r²SCAN predicts that Ar at a vacancy trap on the Mo sublattice of Mo₃Al in Pm-3n, cubic (remark: not checked against measurements) has a log10 of the vacancy concentration per host atom required to trap 50% of the Ar at 100 °C of -90.7, a log10 of the vacancy concentration per host atom required to trap 50% of the Ar at 400 °C of -50.8 and a log10 of the vacancy concentration per host atom required to trap 50% of the Ar at 800 °C of -32.3.
PBEsol on rescaled r2SCAN geometries predicts that Ar trapped at a vacancy in Ti in P63/mmc (remark: not checked against measurements) has a log10 of the vacancy concentration per host atom required to trap 50% of the Ar at 100 °C of -34.8, a log10 of the vacancy concentration per host atom required to trap 50% of the Ar at 400 °C of -20.1 and a log10 of the vacancy concentration per host atom required to trap 50% of the Ar at 800 °C of -13.3.